DFT results

Ba₂MnTeO₆ (Fm3̄m) by GGA-PBEsol -> K0 133 GPa
face-centered cubic ruthenium by r²SCAN -> K0 334 GPa [expt.: Ru (hcp, P63/mmc): bulk modulus 327 GPa]
CrMn₂Pt (Fm3̄m), using the CrMn₂Co cell parameters by GGA-PBEsol (remark: doubtful) -> K0 343 GPa
L12 AgCu3 (Pm-3m) by WC -> K0 156 GPa
FeCo3Ni4 (Immm) by EAM (force field) -> K0 171 GPa
ZrTiC₂ (P3̄m1) by GGA-PBEsol -> K0 247 GPa
FrK₂AgAu₂As₂ (C2/m) by PET-MAD-S 1.6+D3(BJ) (machine-learned potential) -> K0 26 GPa
Nb4ZrC3 (P63/mmc) by MACE-MPA-0 (machine-learned potential) -> K0 222 GPa
Nb₁₁W (Cmmm) by GGA-PBEsol -> K0 191 GPa
Ta₃MoC₄ (R3̄m) by r²SCAN -> K0 339 GPa
Ag₇Cu (C2/m) by GFN1-xTB (tight binding) -> K0 109 GPa
Cs6BiSbSe6 (R3m) by PET-OMAD-S (machine-learned potential) -> K0 12 GPa